{"compound": "MnPtCu2", "space_group": "I4/mmm", "system": "Ga substituting for Cu, 25% Ga", "method": "HSE06", "near-Fermi-level density of states (DOS, window half-width ≈ 0.4 eV) [states/eV per atom]": 0.229, "spin polarization around the Fermi energy [%]": -2.57, "total spin magnetic moment of the cell [μB]": 8.768, "largest local magnetic moment (spin contribution) [μB]": 4.317}